DFT results

Within PBEsol, the (11-20) surface of MgCd2S2Te (P3m1) (6.4 Å film) is found to have an electron affinity of 3.77 eV.
Within HSEsol, the MgZn2S2Se(100) surface (Imm2, no. 44) (11.7 Å thin film) is found to have an electron affinity of 3.34 eV.
the ordered In0.8Al0.2As0.4Sb0.6(100) surface (Imm2, no. 44) (4.4 Å thin film) was studied in PBEsol, where its electron affinity equals 3.90 eV.
The (001) surface of SbVO4 (P21/c) (5.2 Å film) was studied in PBEsol (remark: not the ground state), where its electron affinity equals 4.79 eV.
the ordered Ga0.5Al0.5P(001) surface (P2_1/m, no. 11) (6.4 Å thin film) was studied in PBEsol, where its electron affinity equals 3.34 eV.
Within r²SCAN+D3(BJ), the ZnInPS(11-20) surface (R3m, no. 160) (12.0 Å thin film) is found to have an electron affinity of 3.77 eV.
Within r2SCAN, the (110) surface of Fr2PdH6 (Fm-3m) (9.6 Å film) is found to have an electron affinity of 1.50 eV.
Within SCAN+rVV10, the Lu2O2Se(11-20) surface (P6_3/mmc, no. 194) (5.6 Å thin film) is found to have an electron affinity of 3.02 eV.
The (100) surface of Ag2B2SSe3 (C2) (13.5 Å film) was studied in PBEsol, where its electron affinity equals 4.05 eV.
An ultrathin sheet of BSe (Fmm2, no. 42) (number of layers: 2) was studied in HSE06+D3 (remark: doubtful: the cell may not be fully relaxed), where its electron affinity equals 2.73 eV.
the Tl5BiSe4(110) surface (C2/m, no. 12) (8.3 Å thin film) was studied in r2SCAN, where its electron affinity equals 3.04 eV.
An ultrathin sheet of TaGaOCl4 (C2, no. 5) (number of layers: 3) was studied in rVV10, where its electron affinity equals 5.34 eV.